Relaxed structures from a DFT study of these cases, among others:
- the reaction 1/2 H2(g) → H(surface) on a rearranged form of bare β-Ga2O3(010), after adsorbing 2.9 H per nm²
- the reaction H(g) → H(surface) on a rearranged form of bare β-Ga2O3(010), after adsorbing 2.9 H per nm²
- the removal of one surface atom as H2O(g) on a rearranged form of bare β-Ga2O3(010), after adsorbing 2.9 H per nm²
- the reaction 1/2 H2(g) → H(surface) on a rearranged form of bare β-Ga2O3(010), after adsorbing 7.3 H per nm²
- the reaction H(g) → H(surface) on a rearranged form of bare β-Ga2O3(010), after adsorbing 7.3 H per nm²
- the removal of one surface atom as H2O(g) on a rearranged form of bare β-Ga2O3(010), after adsorbing 7.3 H per nm²
- the reaction 1/2 H2(g) → H(surface) on a rearranged form of bare β-Ga2O3(010), after adsorbing 10.2 H per nm²
- the reaction H(g) → H(surface) on a rearranged form of bare β-Ga2O3(010), after adsorbing 10.2 H per nm²

They can include metastable forms and reference structures, such as a clean host or a free molecule. Learned potentials proposed many of the starting structures, and made any amorphous part.

The surface at one coverage (Ga48H28O72), relaxed in r2SCAN+rVV10 with the first 40 atoms held:
148
Lattice="11.595 0 0 -2.9132 11.8541 0 0 0 27" pbc="T T F"
O 1.456 0.069 2.014
O 7.253 0.069 2.014
O 1.499 3.641 2.036
O 7.296 3.641 2.036
O 4.134 3.983 2
O 9.931 3.983 2
O -1.263 7.878 2.001
O 4.535 7.878 2.001
O 1.372 8.219 2.036
O 7.17 8.219 2.036
O 1.416 11.791 2.014
O 7.213 11.791 2.014
Ga 1.415 1.8 2.404
Ga 7.213 1.8 2.404
Ga -0.049 4.481 2.366
Ga 5.748 4.481 2.366
Ga 2.92 7.38 2.366
Ga 8.718 7.38 2.366
Ga 1.456 10.06 2.404
Ga 7.253 10.06 2.404
Ga 4.34 0.983 3.488
Ga 10.137 0.983 3.488
Ga 3.006 4.064 3.47
Ga 8.803 4.064 3.47
Ga -0.135 7.796 3.471
Ga 5.663 7.796 3.471
Ga -1.469 10.877 3.488
Ga 4.329 10.877 3.488
O 0.099 5.854 3.574
O 5.896 5.854 3.574
O 2.772 6.006 3.574
O 8.57 6.006 3.574
O 0.068 2.008 3.723
O 5.866 2.008 3.723
O 2.818 2.07 3.684
O 8.616 2.07 3.684
O 0.053 9.79 3.684
O 5.85 9.79 3.684
O 2.803 9.852 3.722
O 8.6 9.852 3.722
O 4.294 0.024 5.115
O 10.106 0.008 5.093
O 1.541 3.886 5.149
O 7.364 3.88 5.089
O 4.153 4.081 5.083
O 9.948 4.102 5.081
O -1.291 7.77 5.059
O 4.529 7.784 5.085
O 1.325 7.988 5.135
O 7.123 7.967 5.124
O -1.439 11.845 5.119
O 4.353 11.823 5.121
Ga 1.329 1.911 5.221
Ga 7.148 1.888 5.207
Ga -0.016 4.927 5.202
Ga 5.794 4.891 5.166
Ga 8.674 6.936 5.198
Ga 2.898 6.974 5.154
Ga 7.328 9.945 5.218
Ga 1.553 9.972 5.237
Ga -0.11 7.814 6.545
Ga 10.12 0.959 6.643
Ga 4.335 1.055 6.638
O 8.585 2.025 6.629
O 2.764 2.073 6.632
Ga 2.982 4.062 6.61
Ga 8.724 4.064 6.601
Ga 5.744 7.806 6.612
O 5.908 9.811 6.629
Ga -1.468 10.801 6.637
O 0.107 1.946 6.739
O 5.912 1.97 6.662
O 0.075 5.926 6.733
O 5.888 5.892 6.674
O 2.816 5.968 6.661
O 8.691 5.97 6.745
O 0.118 9.794 6.661
O 2.733 9.92 6.746
O 8.525 9.928 6.695
Ga 4.339 10.819 6.676
H 10.794 3.1 7.421
O 10.245 3.792 7.888
O 7.408 3.83 8.031
O -1.371 7.909 8
Ga 7.156 1.94 8.136
O 4.214 4.103 8.142
O 4.523 7.867 8.094
O 1.375 7.979 8.144
O 7.322 0.04 8.198
O 10.145 0.03 8.222
O 4.339 0.082 8.203
Ga 1.464 1.859 8.199
O 1.597 3.881 8.202
Ga 5.895 4.836 8.192
Ga 2.984 6.984 8.163
O 7.111 7.979 8.166
Ga 7.294 9.946 8.213
Ga 1.483 10.046 8.245
O -1.418 11.808 8.18
Ga 0.067 4.978 8.348
Ga 8.637 6.929 8.342
H -1.118 8.569 8.671
H 0.909 7.746 8.975
H 9.299 2.919 9.112
O 2.82 2.042 9.537
O 5.927 9.814 9.548
O 5.866 2.099 9.605
O 8.848 2.216 9.65
Ga 3.055 3.945 9.61
O 2.714 5.953 9.646
O 6.025 5.96 9.64
H 8.844 6.151 9.644
O 0.076 9.785 9.577
O 8.736 9.824 9.577
O 2.894 9.895 9.613
O 0.11 1.976 9.673
H -0.151 5.692 9.674
Ga 5.602 7.926 9.694
Ga 4.303 0.996 9.829
Ga -1.353 10.944 9.827
Ga 4.492 10.925 9.805
Ga 10.201 0.849 9.871
H 2.257 6.383 10.385
H 8.378 9.411 10.38
H 0.652 1.982 10.472
H 6.334 2.213 10.455
H 5.932 5.554 10.539
H 2.491 9.787 10.498
H 0.825 7.422 10.727
H 4.692 7.852 10.97
H 3.358 4.018 11.148
H 8.668 4.641 11.132
H 7.922 7.043 11.075
H -1.407 11.761 11.122
H 4.443 11.776 11.085
H 10.12 0.044 11.155
H 4.411 0.234 11.151
O 7.452 7.883 11.201
Ga 0.377 8.838 11.284
Ga 8.611 3.132 11.484
H 7.142 2.63 11.844
H 1.584 9.592 11.947
H -1.028 8.873 11.95
H 4.782 4.746 12.074
O 5.716 5.001 12.105
H 7.001 7.809 12.051
H 6.198 4.161 12.174
H 9.754 2.45 12.277
